Relaxed structures from a DFT study of interstitial H near the interface of SiO2 on the polar faces of 4H-SiC (model 3)

They can include metastable forms and reference structures, such as a clean host or a free molecule. Learned potentials proposed many of the starting structures, and made any amorphous part.

A periodic cell (C91H9O62Si119, charge +1), relaxed in r2SCAN:
281
Lattice="11.0972 0 0 -0.4268 11.089 0 -0.2774 0.1456 26.3739" pbc="T T T"
C 4.135 4.487 0.609
C 3.284 7.476 0.594
C 0.048 0.043 0.747
C 8.042 0.778 0.666
C 5.04 1.516 0.7
C 10.141 3.003 0.729
C 7.147 3.753 0.677
C 1.165 5.212 0.747
C 5.52 9.635 0.673
C 1.97 2.176 0.754
C 9.309 5.957 0.795
C 6.324 6.699 0.759
C 0.344 8.163 0.794
C 8.522 8.976 0.821
C 2.425 10.4 0.84
Si 3.727 2.742 1.241
Si 9.784 1.255 1.276
Si 6.747 2.017 1.313
Si 0.737 3.489 1.339
Si 8.861 4.233 1.325
Si 5.862 4.972 1.309
Si 2.875 5.729 1.272
Si 8.041 7.194 1.346
Si 5.024 7.93 1.305
Si 4.198 10.875 1.284
Si -0.093 6.447 1.373
Si 2.038 8.649 1.38
Si 10.242 9.436 1.41
Si 7.185 10.174 1.372
Si 1.636 0.535 1.623
C 9.741 1.266 3.201
C 6.74 2.012 3.201
C 3.735 2.752 3.168
C 0.759 3.489 3.232
C 8.866 4.227 3.218
C 5.872 4.971 3.197
C 2.897 5.721 3.182
C 8.029 7.207 3.232
C 5.022 7.932 3.2
C 7.177 10.154 3.242
C 4.181 10.878 3.2
C -0.085 6.45 3.256
C 2.051 8.656 3.265
C 10.188 9.416 3.286
C 1.626 0.533 3.412
Si 8.452 2.5 3.841
Si 5.449 3.246 3.824
Si 2.47 3.991 3.833
Si 7.589 5.466 3.842
Si 4.596 6.205 3.836
Si 6.313 0.289 3.852
Si 3.356 1.038 3.889
Si 0.323 1.784 3.91
Si 10.577 4.726 3.865
Si 1.623 6.934 3.877
Si 9.738 7.686 3.884
Si 6.736 8.422 3.853
Si 3.755 9.159 3.866
Si 8.891 10.643 3.877
Si 0.779 9.876 3.95
C 6.315 0.285 5.747
C 8.451 2.503 5.741
C 5.456 3.247 5.725
C 2.476 3.991 5.739
C 7.592 5.466 5.74
C 4.601 6.207 5.735
C 6.735 8.418 5.748
C 3.343 1.036 5.777
C 0.334 1.778 5.791
C 10.586 4.73 5.761
C 1.625 6.941 5.771
C 9.733 7.685 5.776
C 3.754 9.164 5.762
C 0.775 9.891 5.824
C 8.883 10.638 5.77
Si 1.625 0.544 6.411
Si 9.727 1.276 6.39
Si 6.738 2.014 6.357
Si 3.756 2.765 6.376
Si 0.772 3.505 6.392
Si 8.877 4.234 6.365
Si 5.88 4.975 6.357
Si 2.902 5.712 6.383
Si -0.082 6.455 6.397
Si 8.021 7.191 6.376
Si 5.028 7.926 6.379
Si 2.055 8.659 6.417
Si 10.157 9.405 6.419
Si 7.17 10.139 6.377
Si 4.186 10.885 6.39
C 6.736 2.011 8.242
C 5.878 4.977 8.248
C 1.621 0.545 8.307
C 9.732 1.272 8.268
C 3.749 2.764 8.261
C 0.777 3.505 8.285
C 8.886 4.24 8.25
C 2.898 5.715 8.278
C -0.076 6.465 8.291
C 8.028 7.193 8.263
C 5.025 7.924 8.271
C 2.051 8.665 8.31
C 10.16 9.41 8.312
C 7.172 10.132 8.268
C 4.178 10.883 8.275
Si 7.171 3.745 8.847
Si -0.093 0.049 8.938
Si 8.023 0.775 8.87
Si 5.019 1.528 8.881
Si 2.056 2.274 8.928
Si 10.162 2.996 8.885
Si 4.168 4.481 8.899
Si 1.196 5.23 8.924
Si 9.313 5.971 8.894
Si 6.323 6.704 8.882
Si 3.323 7.429 8.935
Si 8.458 8.906 8.929
Si 5.46 9.648 8.894
Si 2.472 10.392 8.926
Si 0.345 8.187 8.954
C 8.017 0.764 10.745
C 7.175 3.749 10.715
C 5.009 1.527 10.769
C 2.059 2.28 10.84
C 10.163 2.987 10.768
C 4.16 4.482 10.798
C 1.192 5.235 10.83
C 9.33 5.978 10.786
C 6.331 6.708 10.767
C 8.469 8.897 10.848
C 5.457 9.643 10.783
C 2.468 10.397 10.824
C 3.316 7.426 10.853
C 0.352 8.202 10.879
C -0.527 11.146 10.853
Si 6.736 2.016 11.294
Si 8.894 4.24 11.325
Si 5.888 4.978 11.324
Si 1.621 0.551 11.45
Si 9.682 1.287 11.433
Si 0.755 3.508 11.425
Si 5.039 7.915 11.411
Si 7.17 10.133 11.391
Si 4.183 10.883 11.399
Si 3.774 2.772 11.478
Si 2.888 5.695 11.492
Si -0.072 6.472 11.478
Si 8.035 7.154 11.457
Si 2.064 8.688 11.506
Si 10.164 9.429 11.522
C 6.731 1.996 13.11
C 5.871 4.985 13.145
C 8.921 4.254 13.152
C 1.622 0.583 13.337
C 0.726 3.514 13.311
C 5.046 7.887 13.298
C 7.159 10.114 13.269
C 4.202 10.879 13.288
C 9.629 1.297 13.366
C -0.047 6.485 13.402
C 8.036 7.114 13.403
C 3.806 2.777 13.468
C 2.885 5.674 13.467
C 2.094 8.716 13.452
C 10.17 9.455 13.49
Si 6.334 0.329 13.764
Si 3.374 1.021 13.93
Si 0.257 1.79 13.854
Si 8.301 2.652 13.872
Si 5.659 3.297 13.906
Si 10.533 4.756 13.899
Si 7.551 5.263 13.901
Si 4.654 6.142 13.884
Si 6.755 8.37 13.87
Si 9.733 7.681 14.038
Si 3.861 9.163 13.982
Si 8.801 10.657 13.993
Si 2.404 3.91 14.063
Si 1.664 6.989 14.059
Si 0.818 9.987 14.079
C 7.179 3.722 15.129
O 6.44 0.519 15.398
O 0.108 1.845 15.471
O 10.244 4.826 15.536
O 4.908 5.972 15.504
H 9.729 7.656 15.523
O 6.723 8.373 15.514
O 3.437 0.836 15.559
O 4.215 9.16 15.634
O 8.481 10.662 15.646
O 2.061 3.627 15.704
O 1.78 7.175 15.706
O 1.019 10.231 15.732
H 7.186 3.729 16.214
Si 7.131 11.093 16.422
Si 1.025 2.629 16.537
Si 5.533 8.781 16.526
Si 2.405 0.155 16.599
Si 10.541 4.862 17.117
Si 4.752 6.065 17.094
Si 1.889 6.727 17.254
O 7.94 1.216 17.424
O 1.716 1.428 17.362
O 6.269 10.019 17.369
O -0.002 3.395 17.532
O 3.223 5.869 17.518
O 5.239 7.56 17.544
O 0.631 5.823 17.557
O 5.572 4.885 17.832
O 2.738 10.509 17.819
O 9.337 5.468 18.029
O 1.851 7.822 18.453
Si 7.732 1.714 18.9
H 6 10.865 18.969
O 7.007 3.11 19.093
Si 5.71 4.099 19.228
Si 9.633 6.248 19.446
O 10.504 7.634 19.425
Si 2.582 10.508 19.425
O 6.64 0.526 19.594
O 4.44 3.16 19.586
Si 0.913 8.176 19.738
O 9.074 1.585 19.753
O 3.914 9.668 19.907
O 1.191 9.785 19.875
O 8.17 6.639 20.003
O 3.039 0.924 20.051
O 5.986 5.165 20.401
O 10.433 5.159 20.36
O 5.869 7.817 20.51
Si 3.823 2.17 20.722
Si 6.786 6.513 20.814
Si 4.771 8.877 21.041
O 1.327 7.571 21.194
Si 6.296 0.524 21.333
Si 9.117 1.672 21.375
O 5.063 1.496 21.542
O 5.64 10.089 21.74
O 2.968 3.026 21.773
O 9.443 3.167 21.811
Si 10.385 4.483 21.826
O 7.618 1.233 21.863
O 10.138 0.609 21.993
O 3.771 8.127 22.027
O 2.808 5.677 22.102
Si 2.444 7.245 22.322
O 0.722 4.104 22.433
O 7.136 6.38 22.385
Si 2.321 4.231 22.644
O 9.667 5.539 22.787
O 8.75 9.612 23.256
Si 8.282 5.979 23.451
Si 9.513 11.028 23.456
O 2.013 7.582 23.875
O -0.117 11.017 24.118
O 2.725 4.164 24.219
O 8.689 7.262 24.32
O 9.014 0.83 24.421
Si 8.069 8.721 24.432
O 7.793 4.878 24.493
O 6.462 8.598 24.515
O 5.295 4.135 24.605
O 5.97 11.081 24.645
O 7.127 2.409 24.652
O 3.974 9.092 24.675
O 4.076 6.393 24.752
Si 3.932 4.813 25.123
Si 3.174 7.72 25.067
Si 7.594 0.977 25.193
Si 6.768 3.86 25.203
Si 5.396 9.655 25.197
Si 0.838 0.382 25.573
O 1.379 1.956 25.704
O 8.545 9.437 25.79
O 1.759 10.533 25.786
H 4.767 1.645 25.975
H 9.898 3.175 26.004
H 0.833 5.353 26.021
H 6.064 6.842 26.038
H 9.073 6.116 26.081
H 0.067 8.319 26.07

A periodic cell (C91H9O62Si119, charge -1), relaxed in r2SCAN:
281
Lattice="11.0972 0 0 -0.4268 11.089 0 -0.2774 0.1456 26.3739" pbc="T T T"
C 4.133 4.482 0.594
C 3.271 7.47 0.578
C 0.037 0.042 0.739
C 8.032 0.772 0.67
C 5.033 1.515 0.687
C 1.96 2.172 0.743
C 10.131 3 0.725
C 7.147 3.759 0.677
C 1.156 5.207 0.736
C 5.505 9.629 0.658
C 9.3 5.956 0.793
C 6.314 6.697 0.753
C 0.332 8.161 0.783
C 8.508 8.967 0.815
C 2.413 10.399 0.827
Si 3.72 2.741 1.219
Si 2.871 5.725 1.248
Si 9.769 1.248 1.263
Si 6.744 2.017 1.294
Si 0.728 3.485 1.326
Si 8.853 4.231 1.319
Si 5.856 4.968 1.294
Si 8.03 7.192 1.337
Si 5.01 7.929 1.283
Si 4.191 10.87 1.261
Si -0.102 6.445 1.358
Si 2.03 8.645 1.359
Si 10.227 9.435 1.393
Si 7.169 10.169 1.354
Si 1.624 0.531 1.606
C 9.731 1.264 3.195
C 6.729 2.01 3.191
C 3.725 2.749 3.156
C 0.749 3.486 3.223
C 8.859 4.225 3.215
C 5.862 4.969 3.189
C 2.887 5.717 3.169
C -0.094 6.447 3.245
C 8.018 7.204 3.226
C 5.01 7.928 3.188
C 7.165 10.149 3.233
C 4.17 10.876 3.186
C 2.041 8.654 3.252
C 10.178 9.414 3.276
C 1.616 0.531 3.4
Si 6.302 0.286 3.837
Si 8.441 2.496 3.829
Si 5.439 3.244 3.81
Si 2.462 3.989 3.818
Si 7.579 5.463 3.831
Si 4.586 6.203 3.821
Si 6.724 8.42 3.84
Si 3.745 9.157 3.849
Si 3.346 1.035 3.873
Si 0.313 1.78 3.897
Si 10.569 4.724 3.855
Si 1.614 6.932 3.862
Si 9.728 7.684 3.871
Si 0.769 9.874 3.935
Si 8.88 10.64 3.863
C 6.304 0.282 5.735
C 8.44 2.5 5.732
C 5.445 3.244 5.715
C 2.466 3.988 5.727
C 7.581 5.463 5.731
C 4.59 6.205 5.723
C 6.724 8.415 5.738
C 3.743 9.161 5.75
C 3.332 1.033 5.764
C 0.324 1.776 5.781
C 10.576 4.728 5.752
C 1.615 6.939 5.759
C 9.723 7.683 5.766
C 0.764 9.889 5.812
C 8.872 10.635 5.76
Si 6.727 2.01 6.346
Si 5.869 4.972 6.345
Si 1.615 0.541 6.4
Si 9.716 1.272 6.38
Si 3.745 2.762 6.364
Si 0.762 3.502 6.382
Si 8.867 4.231 6.354
Si 2.891 5.709 6.371
Si -0.092 6.453 6.386
Si 8.011 7.188 6.365
Si 5.017 7.924 6.367
Si 2.045 8.658 6.405
Si 10.146 9.403 6.408
Si 7.159 10.137 6.366
Si 4.175 10.882 6.378
C 6.725 2.007 8.23
C 3.737 2.761 8.249
C 8.875 4.237 8.238
C 5.866 4.974 8.234
C 1.609 0.543 8.296
C 9.72 1.269 8.258
C 0.766 3.502 8.273
C 2.887 5.713 8.265
C -0.086 6.464 8.278
C 8.017 7.191 8.251
C 5.014 7.922 8.258
C 2.039 8.664 8.297
C 10.149 9.408 8.301
C 7.16 10.129 8.256
C 4.167 10.88 8.262
Si 7.159 3.742 8.837
Si 8.012 0.771 8.864
Si 5.007 1.525 8.873
Si 2.044 2.272 8.921
Si 10.15 2.992 8.877
Si 4.157 4.478 8.889
Si 1.184 5.228 8.915
Si 9.303 5.968 8.884
Si 6.312 6.701 8.87
Si 3.31 7.427 8.924
Si 0.333 8.185 8.948
Si 8.447 8.904 8.922
Si 5.448 9.646 8.886
Si 2.462 10.391 8.918
Si 10.566 11.135 8.932
C 8.005 0.76 10.736
C 7.164 3.745 10.7
C 6.32 6.705 10.748
C 4.997 1.526 10.756
C 2.047 2.28 10.829
C 10.151 2.983 10.757
C 4.148 4.48 10.783
C 1.179 5.233 10.816
C 9.32 5.974 10.77
C 3.302 7.424 10.834
C 8.458 8.896 10.836
C 5.445 9.641 10.77
C 2.458 10.398 10.812
C -0.538 11.144 10.844
C 0.339 8.2 10.869
Si 6.724 2.012 11.29
Si 8.882 4.237 11.318
Si 5.877 4.976 11.314
Si 1.609 0.551 11.447
Si 9.669 1.284 11.434
Si 0.741 3.507 11.421
Si 8.025 7.15 11.444
Si 5.026 7.91 11.398
Si 7.157 10.129 11.395
Si 4.174 10.883 11.398
Si 3.763 2.77 11.475
Si 2.875 5.693 11.483
Si -0.084 6.469 11.473
Si 2.053 8.69 11.498
Si 10.152 9.429 11.524
C 6.719 1.994 13.098
C 8.907 4.25 13.138
C 5.859 4.982 13.129
C 1.609 0.585 13.328
C 0.71 3.514 13.299
C 5.032 7.878 13.269
C 7.143 10.106 13.266
C 4.194 10.881 13.278
C 9.616 1.295 13.357
C 2.869 5.673 13.442
C -0.06 6.482 13.393
C 8.03 7.106 13.37
C 2.086 8.72 13.428
C 3.795 2.777 13.453
C 10.158 9.456 13.485
Si 6.328 0.33 13.784
Si 3.364 1.019 13.93
Si 0.242 1.791 13.854
Si 8.285 2.65 13.87
Si 5.651 3.296 13.9
Si 10.512 4.754 13.903
Si 7.538 5.26 13.893
Si 4.637 6.137 13.876
Si 6.742 8.35 13.857
Si 1.656 6.996 14.043
Si 9.718 7.68 14.027
Si 3.86 9.159 13.972
Si 8.779 10.657 14.011
Si 2.391 3.909 14.053
Si 0.813 9.99 14.081
C 7.165 3.725 15.117
O 6.454 0.557 15.394
O 3.428 0.836 15.549
O 0.093 1.864 15.464
O 10.193 4.813 15.528
O 4.867 5.943 15.482
H 9.703 7.647 15.509
O 6.703 8.248 15.479
O 4.234 9.149 15.598
O 8.458 10.674 15.638
O 2.054 3.626 15.681
O 1.785 7.215 15.671
O 1.024 10.239 15.721
H 7.17 3.714 16.203
Si 1.019 2.638 16.539
Si 5.553 8.753 16.512
Si 7.119 11.123 16.477
Si 2.416 0.153 16.618
Si 10.508 4.877 17.119
Si 4.715 6.044 17.087
Si 1.87 6.758 17.228
O 1.712 1.434 17.345
O 6.308 9.958 17.283
O 7.94 1.234 17.448
O 0.011 3.427 17.523
O 0.591 5.874 17.465
O 3.173 5.858 17.468
O 5.203 7.538 17.514
O 5.509 4.866 17.807
O 2.744 10.503 17.815
O 9.336 5.498 18.047
O 1.843 7.842 18.416
O 7.117 3.257 18.936
Si 7.59 1.702 18.956
Si 5.772 4.101 19.218
O 10.526 7.679 19.395
Si 2.66 10.495 19.446
Si 9.656 6.295 19.461
O 6.435 0.805 19.61
O 4.544 3.155 19.658
Si 0.935 8.214 19.725
O 8.989 1.638 19.776
O 3.864 9.496 19.882
O 1.216 9.812 19.862
O 8.215 6.697 20.038
O 3.169 0.898 20.059
O 6.013 5.245 20.336
O 10.504 5.235 20.363
O 5.927 7.889 20.612
Si 4.033 2.083 20.802
Si 6.809 6.561 20.821
H 7.31 10.591 21.006
Si 4.76 8.916 21.112
O 1.344 7.555 21.163
Si 6.539 0.42 21.277
Si 9.024 1.751 21.389
O 5.186 1.435 21.668
O 3.054 2.964 21.782
O 9.501 3.237 21.782
Si 10.454 4.509 21.81
O 5.31 10.162 21.936
O 10.098 0.696 22.005
O 7.568 1.543 22.034
O 2.828 5.634 22.088
O 3.792 8.033 22.052
Si 2.456 7.197 22.289
O 0.78 4.08 22.414
O 7.188 6.318 22.388
Si 2.384 4.163 22.601
O 9.771 5.575 22.813
O 8.763 9.621 23.269
Si 8.351 5.961 23.435
Si 9.488 11.067 23.418
O 1.996 7.534 23.859
O -0.134 11.023 24.099
O 2.765 4.137 24.205
O 8.691 7.257 24.329
Si 8.073 8.72 24.415
O 9.035 0.813 24.485
O 7.889 4.855 24.505
O 6.464 8.588 24.525
O 5.348 4.197 24.602
O 7.12 2.41 24.703
O 3.951 9.09 24.678
O 5.97 11.08 24.671
O 4.086 6.398 24.761
Si 3.157 7.71 25.027
Si 3.95 4.812 25.092
Si 7.593 0.972 25.183
Si 6.809 3.882 25.188
Si 5.385 9.651 25.159
Si 0.816 0.383 25.543
O 1.36 1.957 25.7
O 8.547 9.416 25.794
O 1.738 10.537 25.779
H 4.767 1.646 25.961
H 9.883 3.172 26
H 0.824 5.346 26.01
H 6.058 6.842 26.032
H 9.054 6.116 26.079
H 0.053 8.316 26.059

A periodic cell (C91H9O62Si119, charge +1), relaxed in r2SCAN:
281
Lattice="11.0972 0 0 -0.4268 11.089 0 -0.2774 0.1456 26.3739" pbc="T T T"
C 4.137 4.496 0.619
C 3.28 7.483 0.577
C 0.05 0.049 0.746
C 8.042 0.787 0.672
C 5.04 1.522 0.7
C 10.139 3.009 0.73
C 7.142 3.756 0.695
C 1.164 5.217 0.745
C 5.519 9.64 0.663
C 1.971 2.182 0.754
C 9.309 5.963 0.792
C 6.322 6.703 0.757
C 0.342 8.168 0.791
C 8.522 8.982 0.815
C 2.426 10.405 0.839
Si 3.727 2.746 1.244
Si 9.784 1.26 1.279
Si 6.745 2.019 1.323
Si 0.736 3.493 1.34
Si 8.861 4.238 1.33
Si 5.862 4.98 1.32
Si 2.873 5.738 1.27
Si 8.04 7.201 1.343
Si 5.023 7.937 1.296
Si 4.198 10.88 1.282
Si -0.094 6.452 1.374
Si 2.037 8.655 1.376
Si 10.241 9.442 1.409
Si 7.184 10.18 1.367
Si 1.636 0.541 1.623
C 9.74 1.269 3.201
C 6.737 2.013 3.205
C 3.733 2.755 3.168
C 0.757 3.492 3.231
C 8.865 4.23 3.22
C 5.87 4.975 3.202
C 2.894 5.726 3.179
C 8.026 7.21 3.227
C 5.018 7.935 3.193
C 7.174 10.156 3.237
C 4.179 10.88 3.197
C -0.087 6.453 3.254
C 2.049 8.658 3.26
C 10.186 9.419 3.284
C 1.625 0.536 3.411
Si 8.45 2.502 3.843
Si 5.447 3.248 3.827
Si 2.468 3.994 3.832
Si 7.588 5.469 3.843
Si 4.593 6.21 3.836
Si 6.733 8.425 3.849
Si 6.31 0.289 3.853
Si 3.354 1.04 3.889
Si 0.321 1.786 3.91
Si 10.576 4.729 3.866
Si 1.62 6.937 3.876
Si 9.736 7.689 3.883
Si 3.752 9.162 3.862
Si 0.777 9.879 3.948
Si 8.889 10.645 3.875
C 6.311 0.284 5.745
C 8.447 2.503 5.741
C 5.453 3.247 5.725
C 2.472 3.991 5.736
C 7.589 5.467 5.738
C 4.597 6.208 5.732
C 6.731 8.418 5.744
C 3.34 1.035 5.775
C 0.331 1.778 5.79
C 10.582 4.73 5.76
C 1.621 6.942 5.768
C 9.729 7.686 5.773
C 3.75 9.164 5.758
C 0.771 9.892 5.821
C 8.878 10.638 5.768
Si 1.621 0.544 6.411
Si 9.723 1.275 6.391
Si 6.734 2.012 6.357
Si 3.751 2.764 6.375
Si 0.768 3.504 6.392
Si 8.874 4.233 6.365
Si 5.876 4.975 6.356
Si 2.897 5.711 6.381
Si -0.086 6.455 6.395
Si 8.018 7.191 6.374
Si 5.024 7.927 6.376
Si 2.051 8.66 6.415
Si 10.153 9.406 6.418
Si 7.166 10.139 6.376
Si 4.182 10.884 6.389
C 6.731 2.007 8.241
C 8.881 4.236 8.248
C 5.873 4.973 8.243
C 1.614 0.543 8.305
C 9.726 1.269 8.268
C 3.743 2.761 8.258
C 0.771 3.502 8.283
C 2.893 5.712 8.273
C -0.081 6.463 8.287
C 8.023 7.191 8.259
C 5.02 7.922 8.266
C 2.045 8.663 8.305
C 10.155 9.408 8.31
C 7.167 10.129 8.265
C 4.172 10.88 8.272
Si 7.166 3.741 8.846
Si 8.018 0.77 8.872
Si 5.013 1.524 8.88
Si 2.05 2.271 8.928
Si 10.156 2.992 8.886
Si 4.163 4.477 8.895
Si 1.19 5.227 8.921
Si 9.308 5.967 8.89
Si 6.318 6.7 8.877
Si 3.316 7.427 8.928
Si 8.453 8.903 8.927
Si 5.454 9.645 8.891
Si 2.466 10.39 8.924
Si 10.572 11.135 8.939
Si 0.338 8.184 8.953
C 8.011 0.757 10.747
C 7.171 3.742 10.714
C 5.003 1.522 10.766
C 2.052 2.277 10.84
C 10.156 2.981 10.77
C 4.155 4.477 10.79
C 1.183 5.229 10.824
C 9.324 5.969 10.779
C 6.325 6.702 10.758
C 3.306 7.421 10.841
C 8.463 8.892 10.844
C 5.45 9.637 10.778
C 2.46 10.394 10.821
C 0.343 8.197 10.877
C -0.534 11.141 10.853
Si 6.73 2.009 11.295
Si 8.889 4.234 11.328
Si 5.883 4.973 11.319
Si 9.675 1.28 11.439
Si 0.747 3.504 11.426
Si 8.03 7.147 11.446
Si 5.031 7.907 11.4
Si 7.162 10.124 11.395
Si 4.176 10.877 11.397
Si 1.612 0.547 11.451
Si 3.769 2.767 11.474
Si 2.881 5.69 11.478
Si -0.081 6.465 11.472
Si 2.056 8.685 11.499
Si 10.156 9.425 11.524
C 6.723 1.986 13.108
C 5.864 4.976 13.139
C 8.916 4.245 13.159
C 1.612 0.58 13.34
C 0.717 3.511 13.315
C 5.035 7.872 13.278
C 7.146 10.099 13.273
C 4.193 10.869 13.282
C 9.621 1.29 13.373
C 2.874 5.667 13.442
C -0.059 6.477 13.399
C 8.034 7.101 13.379
C 2.086 8.71 13.442
C 3.801 2.771 13.459
C 10.16 9.451 13.494
Si 6.324 0.318 13.772
Si 3.369 1.014 13.923
Si 0.246 1.787 13.862
Si 8.29 2.642 13.877
Si 5.654 3.289 13.903
Si 10.523 4.752 13.908
Si 7.542 5.257 13.898
Si 4.639 6.13 13.87
Si 6.746 8.342 13.855
Si 2.402 3.907 14.049
Si 1.656 6.981 14.029
Si 9.721 7.676 14.028
Si 3.859 9.149 13.973
Si 8.783 10.651 14.01
Si 0.812 9.982 14.078
C 7.168 3.717 15.127
O 6.42 0.517 15.393
O 0.103 1.872 15.482
O 4.843 5.926 15.49
H 9.709 7.641 15.514
O 6.705 8.239 15.486
O 3.434 0.838 15.551
O 10.239 4.837 15.565
O 4.217 9.119 15.617
O 8.453 10.665 15.649
O 2.074 3.639 15.697
O 1.77 7.155 15.678
O 1.023 10.227 15.732
H 7.171 3.703 16.213
Si 7.092 11.077 16.447
Si 1.052 2.635 16.534
Si 5.545 8.726 16.505
Si 2.412 0.154 16.595
Si 10.568 4.866 17.135
Si 4.72 6.025 17.082
Si 1.89 6.746 17.224
O 6.297 9.93 17.3
O 7.86 1.202 17.441
O 1.728 1.43 17.358
O 3.185 5.851 17.527
O 5.219 7.51 17.529
O 0.072 3.43 17.561
O 0.589 5.909 17.584
O 5.532 4.839 17.805
O 2.739 10.517 17.817
O 9.386 5.413 18.152
O 1.869 7.886 18.384
Si 7.592 1.627 18.945
O 7.079 3.16 19.05
Si 5.766 4.092 19.213
Si 9.66 6.377 19.422
O 10.541 7.733 19.392
Si 2.675 10.541 19.424
O 6.512 0.672 19.704
O 9.012 1.482 19.722
O 4.504 3.19 19.674
Si 0.981 8.251 19.681
O 3.942 9.63 19.874
O 1.278 9.817 19.93
O 3.139 0.937 20.071
O 8.27 6.657 20.127
O 6.04 5.227 20.331
O -0.392 5.43 20.514
O 5.961 7.885 20.535
Si 3.896 2.177 20.791
H 0.369 6.048 20.761
Si 6.804 6.546 20.831
Si 4.833 8.942 21.028
O 1.339 7.441 21.09
Si 6.307 0.606 21.324
Si 9.092 1.655 21.314
O 9.474 3.219 21.552
O 5.068 1.557 21.722
O 2.925 3.01 21.776
O 5.606 10.162 21.783
Si 10.396 4.444 21.927
O 3.798 8.107 21.947
O 10.177 0.712 22.022
O 7.652 1.26 21.96
O 2.796 5.646 22.097
Si 2.496 7.231 22.281
O 7.096 6.358 22.409
O 0.721 4.103 22.525
Si 2.346 4.202 22.681
O 9.608 5.486 22.81
O 8.756 9.669 23.244
Si 8.237 5.997 23.482
Si 9.524 11.085 23.457
O 2.035 7.598 23.815
O -0.104 11.027 24.114
O 2.737 4.155 24.248
O 8.716 7.305 24.266
Si 8.083 8.762 24.413
O 9.048 0.86 24.465
O 6.478 8.614 24.506
O 5.299 4.139 24.615
O 7.774 4.93 24.558
O 7.159 2.437 24.66
O 4.067 6.395 24.737
O 3.988 9.095 24.651
O 5.99 11.098 24.654
Si 3.178 7.733 25.046
Si 3.943 4.82 25.143
Si 7.607 0.997 25.2
Si 6.764 3.868 25.231
Si 5.406 9.67 25.185
Si 0.841 0.387 25.573
O 1.381 1.961 25.704
O 8.56 9.443 25.786
O 1.762 10.536 25.784
H 4.77 1.651 25.975
H 9.895 3.177 26.006
H 0.831 5.358 26.02
H 6.064 6.841 26.035
H 9.076 6.12 26.079
H 0.062 8.325 26.067
